Computed values

Cd5HgS6 (space group #156) / r²SCAN (remark: doubtful) / phonon thermal conductivity along the c-axis at 300 K: 1.898 W/(m·K)
TiSnTaS6 (space group #156) / rVV10 / ΔH_f: -0.99 eV/atom
Ti2Rh (space group #139) / r²SCAN / DOS within ~0.2 eV of E_F: 0.423 states/eV per atom / Fermi velocity averaged over the Fermi surface: 4.427 10⁵ m/s / direction-averaged Drude plasma frequency: 4.001 eV / unscreened plasma energy in the basal plane: 4.335 eV / ħω_p,c: 3.230 eV / ⟨ρλ⟩ (orientational average): 15.01 10⁻¹⁶ Ω m²
Bi12SnO20 (space group #197), -3.6% strain applied along the [111] axis / MACE-MPA-0 (machine-learned potential) / mean atomic volume: 16.8 Å^3/atom
SrCu (space group R-3m), -3% uniaxial strain along [0001], other dimensions held / r²SCAN (remark: without LO-TO splitting) / ω_max(Γ): 175 cm⁻¹
WRuCo2 (space group #119) / HSE06 (remark: doubtful) / lowest ω_opt(Γ) (< 0 if imaginary): 112.9 cm⁻¹
Nb2Co2GaBi (space group #122) / GGA-PBEsol / elastic modulus C33: 293.7 GPa / elastic modulus C44: 70.92 GPa / highest Γ-point phonon frequency of the simulation cell: 288.1 cm⁻¹ / polycrystalline Poisson's ratio ν (Hill average): 0.291 / longitudinal sound speed in the polycrystalline material: 5.329 km/s / transverse elastic wave velocity in the polycrystal: 2.895 km/s
GaAl2P2As (space group #156), under an applied pressure of 1 GPa / r²SCAN (remark: without LO-TO splitting) / ω_max(Γ): 447 cm⁻¹
FrRbKNaOBr2 (space group Imm2) / r²SCAN / mean Na–neighbor distance (2 nearest neighbors): 2.318 Å
Ti2AlN (space group #194), +2.25% shear, axes [0001] and [11-20] / HSE12s / DOS within ~0.2 eV of E_F: 0.367 states/eV per atom / strain energy per atom: 2.904 meV atom⁻¹ / τ_shear: 3.248 GPa
Mg6SSe5 (space group #12) / evGW@r2SCAN / calculated bandgap energy: 3.58 eV
Zr2HgN (space group #63) / HSE06 / mean atomic volume: 16.7 Å^3/atom